First-principles data

ZnLiSiPN4 (space group I-4) by r2SCAN+rVV10 → volume per atom 9.7 Å³/atom
AuCuNa4Sb2 (space group Pnnm) by r2SCAN+rVV10 → hole effective mass in the heaviest direction 1.08 m0, splitting between the top two valence bands at the VBM 0.40 eV, smallest splitting between the lowest and next conduction bands near the conduction band minimum 0.01 eV, minimum splitting between the top two valence bands near the VBM 0.00 eV, averaged effective mass of the heavier carrier type (electron or hole) 0.49 m0, contrast between electron and hole directions 6.1